PBEsol ΔSCF on r2SCAN+rVV10 geometries gives a surface Ir atom (bonded to 9 Ir, and to Cl of the adsorbate; 1.2 Å below the adsorbate-free surface's top heavy atom; one of 2 alike) beside intact adsorbed ZrCl4 on p(2×2)-O/Ir(111) (0.25 ML, fcc hollow) (0.98 nm⁻² coverage) (remark: its lab check passed, but had no case like this) an Ir 4f7/2 binding energy (referenced to the Fermi level, calibrated to one measured line) of 60.49 eV and a ΔBE(Ir 4f7/2) vs. the substrate peak of -0.32 eV.